| formula | space group | system | method | remark | result | experiment |
|---|---|---|---|---|---|---|
| CsI | Fm-3m | (001) surface, 7.8 Å film | PBE | - | EA 0.9 eV | CsI (Pm-3m): electron affinity = 0.1 eV |
| TaPbSe2 | P-6m2 | (11-20) surface plane, film thickness 6.8 Å | PBEsol | - | surface energy σ 1.0 J m⁻² | - |
| gallium monoselenide | - | two-dimensional crystal | HSE06@PBE | - | calculated Eg 3.0 eV | - |
| ZrGeSi4N8 | F-43m | - | PBEsol | - | average volume per atom 9 Å^3/atom | - |
| NbAs | I41md | (100) surface, 6.9 Å film | r2SCAN | doubtful: it includes the strain energy of another functional's geometry | surface energy σ 2.3 J m⁻² | - |
| lanthanum(III) hydride | Fm-3m | (110) surface plane, film thickness 11.7 Å | PBE | - | ionisation energy 2.4 eV | - |
| Ge2STe | Cm | (010) surface, 8.1 Å film | PET-OMat-S (machine-learned potential) | - | surface energy σ 0.2 J m⁻² | - |
| ordered MoS1.75Te0.25 | Pm | - | PBE+D3(BJ) | - | calculated widest gap in the density of states around EF 0.594 eV; calculated electronic gap between occupied and empty levels 0.594 eV | - |
| t-tellurium | - | (0001) surface plane, film thickness 9.9 Å | PBE+SOC | doubtful: it includes the strain energy of another functional's geometry | surface energy σ 0.4 J m⁻² | - |
| rutile-type manganous fluoride | - | (001) surface plane, film thickness 5.0 Å | PBEsol+U | not the ground state | surface energy σ 0.9 J m⁻² | - |
| Mo2Se2TeS | - | Ta substituting for Mo (next to 2 Mo, 2 S, 3 Se and 1 Te) in a sheet, 1 in 12 | SevenNet-l3i5 (machine-learned potential) | - | substitution energy E_sub -1.3 eV | - |
| SnGe4STe4 | Cm | neutral vacant Ge site (VGe) (site 2 of 4), 30 atoms per supercell, pure elements as reference | PET-OMat-S (machine-learned potential) | doubtful: it includes the strain energy of another functional's geometry | formation energy E_f 0.6 eV | - |
| MgPtHgSi | P6_3mc | substitutional Ag on the Hg site (AgHg), 1 in every 8 substituted | r2SCAN | doubtful: it includes the strain energy of another functional's geometry | substitution energy E_sub -0.9 eV | - |
| L10 NiPt | P4/mmm | - | PBEsol | - | unit cell dimension a 2.683 angstrom; c-axis length 3.565 angstrom; volumetric mass density 16.43 g cm⁻³; mean nearest-neighbor separation 2.603 angstrom; mean bond length at the Ni site for 12-fold coordination 2.629 angstrom | - |
| ordered Ge0.5Si2.5N4 | Pm | substitutional In on the Si site (InSi) (site 5 of 5), 1 in every 15 substituted | rev-vdW-DF2 | doubtful: it includes the strain energy of another functional's geometry | substitution energy E_sub 5.8 eV | - |
| titanium(II) selenide | Pnma | substitutional Sn on the Ti site (SnTi), x_Sn = 25% | GFN1-xTB (tight binding) | doubtful: it relaxed to a cell whose proportions differ from the given one's by over 8% | electronic density of states near the Fermi level (within about 0.4 eV) 2.370 states/eV per atom | - |
| MgZnSi2O6 | C2/c | - | PBEsol | - | mean bond length at the Mg site for 6-fold coordination 2.113 angstrom; mean bond length at the Zn site for 6-fold coordination 2.296 angstrom | - |
| hcp hafnium metal | - | - | WC | - | electronic density of states near the Fermi level (within about 0.2 eV) 0.833 states/eV per atom | - |
| A15 triniobium germanide | - | neutral H interstitial (H_{i}), 32-site supercell | r2SCAN | doubtful | electronic density of states near the Fermi level (within about 0.4 eV) 0.876 states/eV per atom | - |
| TiNbO4 | I-4m2 | - | MACE-MPA-0 (machine-learned potential) | - | average volume per atom 13 Å^3/atom | - |
| layered perovskite dipotassium nickel tetrafluoride | - | substitutional Cu on the Ni site (CuNi), 1 in every 4 substituted | PBE | - | substitution energy E_sub 0.7 eV | - |
| AgTiGe | P-62m | - | PET-OMat-S (machine-learned potential) | - | elastic constant C44 65.79 GPa | - |
| MgCu2 | R-3m | at a (111) biaxial strain of -1.5% | PBE | - | electronic density of states near the Fermi level (within about 0.4 eV) 0.392 states/eV per atom | - |
| CdSnS2 | R3m | - | r2SCAN+D3(BJ) | - | E_f -0.4 eV/atom | - |
| Al2Si2O7 | - | (001) film, about 9 Å thick (on the ordered crystal's own axes) | HSE06 | - | ionisation energy 8.2 eV | - |
| B2CTe | P3m1 | two-dimensional crystal, number of layers: 1 | vdW-DF2 | doubtful | work function Φ 2.7 eV | - |
| ScHO2 | Cmc2_1 | substitutional N on the O site (NO) (3-fold site), x_N = 25% | r2SCAN | - | total spin magnetic moment of the cell 1 Bohr magnetons; maximum atom-resolved spin moment 0.233 Bohr magnetons | - |
| A15 Nb3Ga | - | substitutional Al on the Ga site (AlGa), x_Al = 12.5% | PBE | - | electronic density of states near the Fermi level (within about 0.4 eV) 1.281 states/eV per atom | - |
| InGaNAs | R3m | - | PBE+D3 | doubtful | Fermi-surface average of vF 3.744 10⁵ m/s | - |
| ordered Cd0.25Zn0.75O | P3m1 | - | PBEsol | - | unit cell dimension a 3.291 angstrom; c-axis length 10.87 angstrom; volumetric mass density 6.065 g cm⁻³; mean nearest-neighbor separation 1.984 angstrom; shortest interatomic distance 1.942 angstrom | - |
| ordered In0.75Al0.25P | Cm | (010) surface plane, film thickness 4.1 Å | HSE06@PBE | - | EA 3.4 eV | - |
| GaAl2Sb3 | P3m1 | (11-20) surface, 6.5 Å film | r2SCAN | - | surface energy σ 0.7 J m⁻² | - |